Calculations on the reaction Cu(P(CH3)3)(acac)* → Cu(P(CH3)3)* + acac* on Al-terminated θ-CuAl2(001) precovered with 2.7 CH3CH(CH2)CH3 per nm² (1.83 nm² cell, acac: acetylacetonate) with optB88-vdW//rev-vdW-DF2 (remark: the same calculation in rev-vdW-DF2 missed its lab check on clean surfaces' barriers; the layer rearranges into a higher form than its reference, and a lower one may exist; the search may have missed a lower arrangement of the layer; no saddle, as the path falls straight to the products) yield a maximum energy along the proposed reaction path, relative to the gas-phase reactant of -4.05 eV.